Calculated properties

La substituting for Zr paired with an O vacancy at the 180° domain wall on (100) in polar orthorhombic (Pca2₁) ZrO2, with the tetragonal pattern reversed and the polar layers in register, charge +1, defect at (0, 0, 0) and (0.25, -0.25, 0.25) of the non-polar parent's cell, 3-fold O site, one defect per 51 Å² of wall, wall moving with oxygen crossing the cation plane / LDA on r2SCAN+rVV10 geometries (remark: not checked against measurements) / domain-wall motion barrier without the defect, for the same wall area 0.103 eV
Ta_Ga at the 180° domain wall parallel to (21-30) in hexagonal wurtzite GaN, an IDB* broken by a kink at every 2.5 cells, which steps forward by shifting these kinks along, carrying one defect of charge +2 on every 87 Å² of wall / HSE06 on r2SCAN+rVV10 geometries (remark: not checked against measurements) / domain-wall motion barrier without the defect, for the same wall area 1.137 eV
Y in place of Zr paired with a vacancy of O at the 180° domain wall on (010) in polar orthorhombic (Pca21) ZrO2, with the tetragonal pattern reversed and the polar layers in register, which is locally Pbca, charge +1, defect at (0, 0, 0) and (-0.25, -0.25, -0.25) of the non-polar parent's cell, 3-fold O site, one defect per 54 Å² of wall, wall moving with oxygen crossing the cation plane / LDA on r2SCAN+rVV10 geometries (remark: not checked against measurements) / domain-wall motion barrier without the defect, for the same wall area 0.690 eV
N in place of O at the 180° domain wall on (010) in polar orthorhombic (Pca21) HfO2, with the tetragonal pattern reversed and the polar layers in register, which is locally Pbca, charge -1, defect at (0.25, 0.25, 0.25) of the non-polar parent's cell, 4-fold O site, one defect per 53 Å² of wall, wall moving with oxygen staying in its cation tetrahedron / r2SCAN+rVV10 (remark: not checked against measurements) / domain-wall motion barrier without the defect, for the same wall area 2.124 eV
vacancy of Ba paired with a vacancy of O at the 180° domain wall on (100) in tetragonal BaTiO3, lattice parameters a and b constrained to those of SrTiO3, defect pair with q = 0 at (0, 0, 0) and (-0.5, -0.5, 0) in nonpolar parent coordinates, areal pair density 1/(65 Å²), migrating wall held planar / r2SCAN on r2SCAN+rVV10 geometries (remark: not checked against measurements) / domain-wall motion barrier without the defect, for the same wall area 0.312 eV
W in place of Nb at the 180° domain wall on (11-20) in R3c LiNbO3, the Y wall, charge +1, defect at (0.5, 0.5, 0.5) of the non-polar parent's rhombohedral cell, one defect per 82 Å² of wall / LDA on r2SCAN+rVV10 geometries (remark: not checked against measurements) / domain-wall motion barrier without the defect, for the same wall area 0.141 eV
Al in place of Hf at the 180° domain wall on (010) in polar orthorhombic (Pca21) HfO2, with the tetragonal pattern reversed and the polar layers in register, which is locally Pbca, charge -1, defect at (0, 0, 0) of the non-polar parent's cell, one defect per 53 Å² of wall, wall moving with oxygen staying in its cation tetrahedron / HSE06 on r2SCAN+rVV10 geometries (remark: not checked against measurements) / domain-wall motion barrier without the defect, for the same wall area 1.934 eV
bismuth substituted for lead at the head-to-tail 90° (101) domain boundary in tetragonal PbTiO3, q = +1, defect at (x, y, z) = (0, 0, 0) in the nonpolar parent cell, 1 defect/89 Å² of DW / r2SCAN+rVV10 (remark: not checked against measurements; a lower bound) / domain-wall motion barrier without the defect, for the same wall area 0.043 eV
N_O defect at the (11-20) 180° domain wall in R3c LiNbO3, Y wall, q = -1, defect at rhombohedral fractional coordinates (0.875, 0.25, 0.625) of the non-polar parent, wall area per defect 82 Å² / HSE06 on r2SCAN+rVV10 geometries (remark: not checked against measurements) / domain-wall motion barrier without the defect, for the same wall area 0.219 eV
Sr substituting for Hf paired with an O vacancy at the 180° domain wall on (010) in polar orthorhombic (Pca2₁) HfO2, tetragonal mode preserved across the wall, polar layers in registry, charge state 0, defect pair at (0, 0, 0) and (0.25, -0.25, -0.25) in the nonpolar parent cell, 3-fold coordinated O site, one pair per 53 Å² of wall, wall motion with O remaining inside its cation tetrahedron / r2SCAN+rVV10 (remark: not checked against measurements) / domain-wall motion barrier without the defect, for the same wall area 0.264 eV
Mg in place of Ti paired with a vacancy of O at the 180° domain wall on (100) in tetragonal PbTiO3, with a and b clamped to SrTiO3, charge 0, defect at (0.5, 0.5, 0.5) and (0.5, 0.5, 0) of the non-polar parent's cell, one defect per 65 Å² of wall, wall moving held flat / HSE06 on r2SCAN+rVV10 geometries (remark: not checked against measurements; may not be converged with the cell's length) / domain-wall motion barrier without the defect, for the same wall area 0.402 eV
Al_Zn at the 180° domain wall parallel to (10-10) in hexagonal wurtzite ZnO, inversion domain boundary of zigzag IDB* type, charge state +1, wall area per defect 201 Å², wall advancing as a flat plane / r2SCAN+rVV10 (remark: not checked against measurements) / domain-wall motion barrier without the defect, for the same wall area 2.947 eV